Simulation summary

Calculations on Cr incorporated on the Si sublattice (Cr_Si) in sinoite (disilicon dinitride oxide) (net spin 2 μB at charge 0 and 3 μB at charge -1) with DFT-r2SCAN yield a configuration-coordinate difference ΔQ between the q = 0 and q = -1 equilibrium geometries of 1.99 amu^½ Å and a largest atomic displacement between the 0 and -1 charge states of 0.31 Å.
With HISS, we obtain for Al on Si's site next to O on N's site in β-Si3N4 (P63/m) (on the N site with 3 Si neighbours at a mean 1.73 Å, net spin 0 μB at charge 0 and 1 μB at charge -1) (remark: one charge is never the lowest (negative U)) a configuration-coordinate difference ΔQ between the q = 0 and q = -1 equilibrium geometries of 5.83 amu^½ Å and a largest atomic displacement between the 0 and -1 charge states of 1.04 Å.
Calculations on a vacancy–O defect pair (V_C–O_C) in diamond (carbon) (net spin 3 μB at charge -1 and 2 μB at charge -2) with DFT-HSE06 (remark: the spin is unsure) yield a configuration-coordinate difference ΔQ between the q = -1 and q = -2 equilibrium geometries of 0.70 amu^½ Å and a largest atomic displacement between the -1 and -2 charge states of 0.16 Å.
Calculations on Ag on Zr's site in monoclinic ZrO2 (P21/c) (net spin 0 μB at charge +1 and 1 μB at charge 0) with HISS (remark: the same atoms are lower as another defect; the spin is unsure; one charge is never the lowest (negative U)) yield a configuration-coordinate difference ΔQ between the q = +1 and q = 0 equilibrium geometries of 4.24 amu^½ Å and a largest atomic displacement between the +1 and 0 charge states of 0.72 Å.
With HISS, we obtain for a Co–Zn defect pair (Co_i–Zn_Si) in Si (silicon) (net spin 1 μB at charge 0 and 2 μB at charge -1) (remark: the spin is unsure) a configuration-coordinate difference ΔQ between the q = 0 and q = -1 equilibrium geometries of 1.69 amu^½ Å and a largest atomic displacement between the 0 and -1 charge states of 0.14 Å.
Calculations on a vacancy–As defect pair (V_Si–As_Si) in 4H-silicon carbide (on the quasi-cubic site of Si and the quasi-cubic site of Si, net spin 2 μB at charge -1 and 1 μB at charge -2) with DD-r2SCAN (remark: the spin is unsure) yield a configuration-coordinate difference ΔQ between the q = -1 and q = -2 equilibrium geometries of 0.75 amu^½ Å and a largest atomic displacement between the -1 and -2 charge states of 0.07 Å.
Calculations on interstitial O near the a-Al2O3/a-SiO2 interface (4.7 Å into the amorphous Al2O3 from interface 1, bonded to 2 Al + 1 O at charge +1, bonded to 3 Al at charge -2) with DFT-HSE06 (remark: one site in one model; a metastable level; includes a wider rearrangement of the stack; not converged with the cell's size; this method missed its lab check; includes rebonding) yield a configuration-coordinate difference ΔQ between the 0 and -1 charge states of 10.6 amu^½ Å.
With DFT-HSE06, we obtain for F on O's site in α-Al2O3 (R-3c) (net spin 1 μB at charge 0 and 0 μB at charge -1) (remark: one charge is never the lowest (negative U); it has rearranged away from the named sites) a configuration-coordinate difference ΔQ between the q = 0 and q = -1 equilibrium geometries of 5.65 amu^½ Å and a largest atomic displacement between the 0 and -1 charge states of 0.93 Å.
With DFT-r2SCAN, we obtain for N incorporated on the O sublattice (N_O) in A-lanthanum oxide (net spin 2 μB at charge +3 and 1 μB at charge +2) (remark: one charge is never the lowest (negative U)) a configuration-coordinate difference ΔQ between the q = +3 and q = +2 equilibrium geometries of 4.13 amu^½ Å and a largest atomic displacement between the +3 and +2 charge states of 0.40 Å.
With HISS, we obtain for a H–vacancy defect pair (H_i–V_As) in GaAs (gallium arsenide) (net spin 0 μB at charge +2 and 1 μB at charge +1, in a metastable form at charge +1) (remark: one charge is never the lowest (negative U)) a configuration-coordinate difference ΔQ between the q = +2 and q = +1 equilibrium geometries of 5.26 amu^½ Å and a largest atomic displacement between the +2 and +1 charge states of 0.57 Å.
With DFT-r2SCAN, we obtain for a H–vacancy defect pair (H_i–V_O) in HfZrO4 (HZO) (Pc, #7) (on the O site with 2 Hf + 2 Zr neighbours at a mean 2.19 Å, net spin 0 μB at charge -1 and 1 μB at charge -2, in a metastable form at charge -2) (remark: one charge would lose its carrier to a band) a configuration-coordinate difference ΔQ between the q = -1 and q = -2 equilibrium geometries of 2.31 amu^½ Å and a largest atomic displacement between the -1 and -2 charge states of 0.32 Å.
Calculations on a vacancy on the Sn sublattice (V_Sn) in tetragonal rutile tin dioxide (net spin 1 μB at charge -3 and 0 μB at charge -4) with HISS (remark: an unsure charge correction) yield a configuration-coordinate difference ΔQ between the q = -3 and q = -4 equilibrium geometries of 3.03 amu^½ Å and a largest atomic displacement between the -3 and -4 charge states of 0.19 Å.
With HISS, we obtain for a vacancy–C defect pair (V_O–C_O) in monoclinic hafnium oxide (on the O site with 4 Hf neighbours at a mean 2.20 Å and the O site with 3 Hf neighbours at a mean 2.08 Å, net spin 1 μB at charge -1 and 0 μB at charge -2, in a metastable form at charge -2) a configuration-coordinate difference ΔQ between the q = -1 and q = -2 equilibrium geometries of 3.34 amu^½ Å and a largest atomic displacement between the -1 and -2 charge states of 0.15 Å.
With DFT-HSE06, we obtain for the H interstitial (H_i) in CaF2 (calcium fluoride) (Fm-3m, #225) (net spin 1 μB at charge 0 and 0 μB at charge -1) (remark: one charge is never the lowest (negative U)) a configuration-coordinate difference ΔQ between the q = 0 and q = -1 equilibrium geometries of 2.78 amu^½ Å and a largest atomic displacement between the 0 and -1 charge states of 0.14 Å.
With DFT-HSE06, we obtain for a near-interface interstitial H atom in the Al2O3-on-Al0.25Ga0.75N(0001) stack (5.0 Å into the Al0.25Ga0.75N from interface 2, the N face, (000-1), of Al0.25Ga0.75N against Al2O3, bonded to 1 N at charge +1, bonded to 2 Al + 1 Ga at charge -1) (remark: one site in one model; this method missed its lab check; includes rebonding) a configuration-coordinate difference ΔQ between the +1 and -1 charge states of 8.7 amu^½ Å.
Calculations on Zn on Ga's site next to a vacancy of N in wurtzite GaN (P63mc) (net spin 1 μB at charge +1 and 0 μB at charge 0) with DFT-HSE06 (remark: one charge is never the lowest (negative U)) yield a configuration-coordinate difference ΔQ between the q = +1 and q = 0 equilibrium geometries of 3.64 amu^½ Å and a largest atomic displacement between the +1 and 0 charge states of 0.26 Å.
Calculations on a single O vacancy in the near-interface region of an amorphous SiO2/(-201)-oriented β-Ga2O3 structure (5.8 Å into the amorphous SiO2 from interface 2, at a site bonded to 2 Si) with DFT-HSE06 (remark: one site in one model; a metastable level; not converged with the cell's size; this method missed its lab check; includes rebonding) yield a configuration-coordinate difference ΔQ between the +1 and 0 charge states of 33.7 amu^½ Å.
Calculations on Au incorporated on the Cd sublattice (Au_Cd) in CdTe (cadmium telluride) (net spin 1 μB at charge 0 and 0 μB at charge -1) with DD-r2SCAN yield a configuration-coordinate difference ΔQ between the q = 0 and q = -1 equilibrium geometries of 3.97 amu^½ Å and a largest atomic displacement between the 0 and -1 charge states of 0.09 Å.
With DFT-r2SCAN, we obtain for Te incorporated on the O sublattice (Te_O) in bixbyite indium oxide (Ia-3, #206) (net spin 1 μB at charge +5 and 0 μB at charge +4) (remark: one charge is never the lowest (negative U); it has rearranged away from the named sites; an unsure charge correction; one charge would lose its carrier to a band) a configuration-coordinate difference ΔQ between the q = +5 and q = +4 equilibrium geometries of 2.62 amu^½ Å and a largest atomic displacement between the +5 and +4 charge states of 0.20 Å.
With DD-r2SCAN, we obtain for Co on Mg's site in MgO (Fm-3m) (net spin 1 μB at charge +2 and 0 μB at charge +1) (remark: the spin is unsure; a lower electronic state was found) a configuration-coordinate difference ΔQ between the q = +2 and q = +1 equilibrium geometries of 0.98 amu^½ Å and a largest atomic displacement between the +2 and +1 charge states of 0.06 Å.
Calculations on the H interstitial (H_i) in tungstenite (tungsten disulfide) (P63/mmc, #194) (net spin 0 μB at charge +1 and 1 μB at charge 0, in a metastable form at charge +1) with DFT-HSE06 yield a configuration-coordinate difference ΔQ between the q = +1 and q = 0 equilibrium geometries of 2.36 amu^½ Å and a largest atomic displacement between the +1 and 0 charge states of 1.15 Å.
With DFT-r2SCAN, we obtain for Ag on Si's site in α-quartz SiO2 (P3221) (net spin 1 μB at charge -2 and 0 μB at charge -3, in a metastable form at charge -3) (remark: an unsure charge correction) a configuration-coordinate difference ΔQ between the q = -2 and q = -3 equilibrium geometries of 7.53 amu^½ Å and a largest atomic displacement between the -2 and -3 charge states of 0.69 Å.
With DFT-HSE06, we obtain for a Si vacancy near the SiO2/4H-SiC(11-20) interface (5.3 Å into the 4H-SiC from interface 1, at a site bonded to 4 C) (remark: one site in one model; the defect moves or rebonds away from this site; this method missed its lab check; includes rebonding) a configuration-coordinate difference ΔQ between the +1 and -1 charge states of 9.6 amu^½ Å.
Calculations on F on O's site next to Li on Zn's site in InGaZnO4 (P2/m) (with its cations ordered, on the O site with 3 In + 1 Zn neighbours at a mean 2.12 Å, net spin 2 μB at charge +2 and 1 μB at charge +1) with DD-r2SCAN yield a configuration-coordinate difference ΔQ between the q = +2 and q = +1 equilibrium geometries of 2.93 amu^½ Å and a largest atomic displacement between the +2 and +1 charge states of 0.16 Å.